Computed values

* S vacancy near the interface of amorphous Al2O3 on monolayer MoS2, monolayer MoS2 side of interface 1, 1.5 Å in, site with 3 Mo neighbours: HISS (remark: one site in one model; a broken-symmetry spin state; the same calculation in HSE06 missed its lab check) transition level above valence band of monolayer MoS2 (0/-1) 1.14 eV, transition level above valence band of monolayer MoS2 (-1/-2) 1.97 eV
* O interstitial near the amorphous HfO2/monolayer MoS2 interface, 0.2 Å into the monolayer MoS2 from interface 2, bonded to 1 Hf + 1 S at charge 0, bonded to 1 H + 2 Hf at charge -2: TASK (remark: one site in one model; one charge is only metastable; the same calculation in HSE06 missed its lab check) transition level above valence band of monolayer MoS2 (0/-1) 2.10 eV
* O vacancy near the interface of amorphous SiO2 on monolayer MoS2, 3.2 Å deep in the a-SiO2 layer measured from interface 2, bonded to 2 Si: TASK (remark: one site in one model; one charge is only metastable; not converged with the cell's size; the same calculation in HSE06 missed its lab check) transition level above valence band of monolayer MoS2 (+2/+1) -0.12 eV, transition level above valence band of monolayer MoS2 (+2/0) -0.68 eV